DFT results

We ran r2SCAN on tetragonal YGa3Al2N6 [P-4m2] and found that its mass density is 5.013 g/cm3, its average nearest-neighbor distance ⟨dNN⟩ is 1.959 Å, its lattice parameter a is 3.243 Å, its c-axis lattice parameter is 13.73 Å and its average distance from the Y site to its 4 nearest neighbors is 2.199 Å. We ran r2SCAN on tetragonal Fr2ZnH4 [I4/mmm] and found that its mass density is 6.252 g/cm3, its average nearest-neighbor distance ⟨dNN⟩ is 2.193 Å, its lattice parameter a is 4.307 Å, its c-axis lattice parameter is 14.76 Å and its average distance from the Zn site to its 6 nearest neighbors is 1.995 Å. We ran HSE06+D3 on triclinic Tl2H2TeSe [P-1] and found that its mass density is 5.984 g/cm3, its average nearest-neighbor distance ⟨dNN⟩ is 2.090 Å, its lattice parameter a is 4.304 Å, its lattice parameter b is 7.417 Å, its c-axis lattice parameter is 11.49 Å and its average distance d_avg from Se to the 9 nearest atoms is 3.376 Å. When rhombohedral Ge3Te4 [R-3m] is calculated with r2SCAN+rVV10, the mass density is 6.304 g/cm3, the average nearest-neighbor distance ⟨dNN⟩ is 2.818 Å, the lattice parameter a is 3.999 Å, the c-axis lattice parameter is 41.56 Å and the average distance from the Ge site to its 6 nearest neighbors is 2.909 Å. When AgO2 [Immm] is calculated with r2SCAN, the mass density is 6.008 g/cm3, the average nearest-neighbor distance ⟨dNN⟩ is 1.724 Å, the lattice parameter a is 3.953 Å, the lattice parameter b is 6.079 Å, the c-axis lattice parameter is 6.434 Å and the average distance from the Ag site to its 8 nearest neighbors is 2.448 Å. We ran r2SCAN on Ti4W [I4/m] and found that its mass density is 7.367 g/cm3, its average nearest-neighbor distance ⟨dNN⟩ is 2.677 Å, its lattice parameter a is 7.234 Å, its c-axis lattice parameter is 3.233 Å and its average distance from the W site to its 8 nearest neighbors is 2.677 Å. We ran HSE06 on Li2Sr2PSb [P-6m2] and found that its mass density is 3.774 g/cm3, its average nearest-neighbor distance ⟨dNN⟩ is 2.859 Å, its lattice parameter a is 4.576 Å, its c-axis lattice parameter is 8.295 Å and its average distance from the Sb site to its 3 nearest neighbors is 2.642 Å. We ran r2SCAN on tetragonal Ba3SrBr4I4 [I4mm] and found that its mass density is 4.819 g/cm3, its average nearest-neighbor distance ⟨dNN⟩ is 3.303 Å, its lattice parameter a is 7.263 Å, its c-axis lattice parameter is 17.33 Å, its average distance d_avg from Ba to the 9 nearest atoms is 3.542 Å and its average distance d_avg from Sr to the 9 nearest atoms is 3.498 Å. When Pd5Mg [P-62m] is calculated with r2SCAN, the mass density is 10.18 g/cm3, the average nearest-neighbor distance ⟨dNN⟩ is 2.771 Å, the lattice parameter a is 4.812 Å, the c-axis lattice parameter is 4.525 Å and the average distance from the Mg site to its 12 nearest neighbors is 2.779 Å. We ran HSE06 on tetragonal Pb2CdSSe2 [I4mm] and found that its mass density is 7.462 g/cm3, its average nearest-neighbor distance ⟨dNN⟩ is 2.781 Å, its lattice parameter a is 4.247 Å, its c-axis lattice parameter is 17.69 Å and its average distance from the Cd site to its 6 nearest neighbors is 2.904 Å. When rhombohedral CrRu2Si [R-3m] is calculated with PBEsol, the mass density is 9.355 g/cm3, the average nearest-neighbor distance ⟨dNN⟩ is 2.528 Å, the lattice parameter a is 4.142 Å, the c-axis lattice parameter is 10.11 Å and the average distance from the Si site to its 8 nearest neighbors is 2.534 Å. We ran r2SCAN on tetragonal SrPt2ZnGa [I-4m2] and found that its mass density is 10.24 g/cm3, its average nearest-neighbor distance ⟨dNN⟩ is 2.696 Å, its lattice parameter a is 4.244 Å, its c-axis lattice parameter is 11.04 Å and its average distance from the Ga site to its 8 nearest neighbors is 2.774 Å. We ran HSE06 on tetragonal Hf2Au2InGa [P-4m2] and found that its mass density is 12.21 g/cm3, its average nearest-neighbor distance ⟨dNN⟩ is 2.734 Å, its average distance d_avg from In to the 4 nearest atoms is 2.776 Å and its average distance d_avg from Ga to the 4 nearest atoms is 2.712 Å. We ran r2SCAN on tetragonal Cu3Ge [I4/mmm] and found that its mass density is 8.839 g/cm3, its average nearest-neighbor distance ⟨dNN⟩ is 2.592 Å, its lattice parameter a is 3.680 Å, its c-axis lattice parameter is 7.304 Å and its shortest Cu nearest-neighbor distance is 2.592 Å. We ran HSE06 on LaSbO4 [I41/a] and found that its mass density is 6.284 g/cm3, its average nearest-neighbor distance ⟨dNN⟩ is 1.990 Å, its lattice parameter a is 5.416 Å, its c-axis lattice parameter is 11.70 Å and its average distance from the Sb site to its 4 nearest neighbors is 1.891 Å. We ran r2SCAN on orthorhombic GaAlB2Sb4 [Amm2] and found that its mass density is 5.377 g/cm3, its average nearest-neighbor distance ⟨dNN⟩ is 2.422 Å, its lattice parameter a is 3.998 Å, its lattice parameter b is 7.995 Å, its c-axis lattice parameter is 11.70 Å and its average distance from the Sb site to its 4 nearest neighbors is 2.482 Å. When Ti2Ta3VC4 [C2] is calculated with r2SCAN, the mass density is 9.924 g/cm3, the average nearest-neighbor distance ⟨dNN⟩ is 2.105 Å, the lattice parameter a is 5.289 Å, the lattice parameter b is 9.290 Å, the c-axis lattice parameter is 5.289 Å and the interaxial angle β in the conventional cell is 108.3 °. When monoclinic LuNbSe4 [C2/c] is calculated with r2SCAN, the mass density is 6.680 g/cm3, the average nearest-neighbor distance ⟨dNN⟩ is 2.570 Å, the lattice parameter a is 8.070 Å, the lattice parameter b is 14.01 Å, the c-axis lattice parameter is 6.410 Å and the interaxial angle β in the conventional cell is 126.8 °. We ran HSE06 on tetragonal Rb2AuCl [P4/mmm] and found that its mass density is 4.915 g/cm3, its average nearest-neighbor distance ⟨dNN⟩ is 3.501 Å, its lattice parameter a is 4.051 Å, its c-axis lattice parameter is 8.303 Å and its average distance from the Cl site to its 8 nearest neighbors is 3.464 Å. When RhNi2Al3 [P-3m1] is calculated with r2SCAN, the mass density is 6.755 g/cm3, the average nearest-neighbor distance ⟨dNN⟩ is 2.505 Å, the lattice parameter a is 4.112 Å, the c-axis lattice parameter is 5.056 Å and the average distance from the Rh site to its 8 nearest neighbors is 2.534 Å. When tetragonal MgPd2Cu [P4/mmm] is calculated with r2SCAN, the mass density is 8.791 g/cm3, the average nearest-neighbor distance ⟨dNN⟩ is 2.643 Å, the lattice parameter a is 4.277 Å, the c-axis lattice parameter is 3.105 Å and the average distance from the Mg site to its 12 nearest neighbors is 2.770 Å. We ran HSE06 on tetragonal ordered Al0.5In0.5O [I4mm] and found that its mass density is 4.817 g/cm3, its average nearest-neighbor distance ⟨dNN⟩ is 1.979 Å, its average distance d_avg from In to the 4 nearest atoms is 2.219 Å and its average distance d_avg from Al to the 4 nearest atoms is 1.899 Å. We ran HSE06+D3 on monoclinic YClIBr [C2] and found that its mass density is 3.519 g/cm3, its average nearest-neighbor distance ⟨dNN⟩ is 2.774 Å, its lattice parameter a is 7.343 Å, its lattice parameter b is 12.21 Å, its c-axis lattice parameter is 7.229 Å and its interaxial angle β in the conventional cell is 105.4 °. We ran PBEsol on CsRb2WO3F3 [R3] and found that its mass density is 5.073 g/cm3, its average nearest-neighbor distance ⟨dNN⟩ is 2.196 Å, its lattice parameter a is 6.520 Å, its c-axis lattice parameter is 15.81 Å, its average distance d_avg from Rb to the 6 nearest atoms is 2.831 Å and its average distance d_avg from Cs to the 6 nearest atoms is 3.067 Å.